DFT results

| Formula | Space group | System | Functional | Result |
|---|---|---|---|---|
| monoclinic Ag$_{4}$Cu$_{2}$AsPSe$_{8}$ | C2 | - | r²SCAN | enthalpy of mixing ΔH$_{mix}$ from the I$\bar{4}$ end members Ag$_{2}$CuPSe$_{4}$ and Ag$_{2}$CuAsSe$_{4}$ 1.596 meV atom⁻¹ |
| orthorhombic Pb$_{4}$SnTe$_{5}$ | Immm | neutral Pb vacancy defect (VPb) (site 1 of 2), 30-atom cell, from the pure elements | PET-MAD-S 1.6 (machine-learned potential) | defect formation enthalpy ΔH$_{f}$ 1.0 eV |